1. amorphous In-Ga mixed oxide with a molar In-to-Ga ratio of 1:5, O atom (bonded to 1 In and 2 Ga; 2.65 Å from the defect) at interstitial H (charge +1; as a hydroxyl; nearest metals Ga at 2.3 Å, Ga at 2.5 Å, Ga at 2.6 Å, Ga at 3.0 Å and Ga at 3.2 Å): HSE06 on r²SCAN geometries (remark: such values missed their lab check; a learned potential made the glass; the sign means little, as η is near 1) quadrupole coupling C_Q of ¹⁷O -5.02 MHz
2. amorphous Ga-Zn oxide (Ga:Zn = 5:1), O atom (bonded to 2 Ga and 1 Zn at 1.84 to 1.93 Å), defect-free, quenched sample 4: DFT (r2SCAN) (remark: such values missed their lab check; a learned potential made the glass) quadrupole coupling C_Q of ¹⁷O 5.19 MHz, field-gradient asymmetry η 0.27